Computed values

4H-SiC, Tc_Si, 4H polytype, charge 0, spin 1/2, on the quasi-cubic site of Si, about C1 symmetry, nucleus: C with 3 Si at 1.87 to 1.89 Å and 1 Tc at 1.97 Å, 1.97 Å from the atom with the most spin, mean of 2 alike by HSE06 hybrid DFT => isotropic HFCC for ¹³C -13.7 MHz, axial component b of the carbon-13 hyperfine tensor (A∥ = a + 2b) 2.09 MHz, net spin within the atom's Voronoi cell 0.013 electrons, net s-electron spin within the atom's projector augmented-wave sphere -0.002 electrons, PAW-sphere p spin population of the atom -0.005 electrons